Computed values

Task: estimate the r²SCAN+rVV10 with HSE06 band edges result for a film of TmMg(110) on Ge2Sb2Te5(0001) (remark: this method failed a lab check: a barrier's change between two metals on one substrate; 4f levels left out).
Answer: electron Schottky barrier -0.00976 eV and hole Schottky barrier 0.343 eV

Task: estimate the r²SCAN+rVV10 with HSE06 band edges result for Fm-3m Au(100) on Cc Ga2Se3(010) (remark: this method failed a lab check: a barrier's change between two metals on one substrate).
Answer: electron Schottky barrier 1.12 eV and hole Schottky barrier 0.941 eV

Q: What does r²SCAN+rVV10 with HSE06 band edges give for a film of HoMg(110) on AgInTe2(110) (remark: this method failed a lab check: a barrier's change between two metals on one substrate; 4f levels left out)?
A: The electron Schottky barrier is -0.0501 eV and the hole Schottky barrier is 0.847 eV.

Task: estimate the r²SCAN+rVV10 with HSE06 band edges result for Im-3m Ta(110) on P-3m1 La2O2S(0001), fit 2 (remark: this method failed a lab check: a barrier's change between two metals on one substrate).
Answer: electron Schottky barrier 0.685 eV and hole Schottky barrier 3.40 eV

Task: estimate the r²SCAN+rVV10 with HSE06 band edges result for monolayer arsenene on CoSi2(110) (remark: the sheet didn't stay whole; this method failed a lab check: a barrier's change between two contacts, against spectra).
Answer: electron Schottky barrier 0.737 eV and hole Schottky barrier 1.37 eV

Q: What does r²SCAN+rVV10 with HSE06 band edges give for a Ru(10-11) contact to 1L WSe2 (remark: this method failed a lab check: a barrier's change between two contacts, against spectra)?
A: The electron Schottky barrier is 0.887 eV and the hole Schottky barrier is 0.863 eV.

Task: estimate the r²SCAN+rVV10 with HSE06 band edges result for a film of YGe(001) on Cu2ZnGeS4(110) (remark: this method failed a lab check: a barrier's change between two metals on one substrate).
Answer: electron Schottky barrier 0.0784 eV and hole Schottky barrier 1.58 eV

Task: estimate the r²SCAN with hybrid band edges result for a-Zn0.8B0.2O1.1 on a GaN substrate (remark: a learned potential made the glass; this method failed a lab check: barrier for electrons).
Answer: conduction-edge offset (Zn0.8B0.2O1.1 minus GaN) 0.295 eV

Task: estimate the r²SCAN+rVV10 with HSE06 band edges result for monolayer GeS on PtTe (remark: this method failed a lab check: a barrier's change between two contacts, against spectra).
Answer: electron Schottky barrier 1.55 eV and hole Schottky barrier 0.852 eV

Task: estimate the r²SCAN+rVV10 with HSE06 band edges result for a film of Hf3Ge(100) on AlGa3N4(010) [wurtzite (11-20)] (remark: this method failed a lab check: a barrier's change between two metals on one substrate).
Answer: electron Schottky barrier 1.43 eV and hole Schottky barrier 2.30 eV

Task: estimate the r²SCAN+rVV10 with HSE06 band edges result for a film of LaMg3(100) on KNbO3(100) (remark: this method failed a lab check: a barrier's change between two metals on one substrate).
Answer: electron Schottky barrier -0.0602 eV and hole Schottky barrier 3.35 eV

Q: What does r²SCAN+rVV10 with HSE06 band edges give for a film of Ti(0001) on SrO(100) (remark: this method failed a lab check: a barrier's change between two metals on one substrate)?
A: The electron Schottky barrier is 0.330 eV and the hole Schottky barrier is 4.44 eV.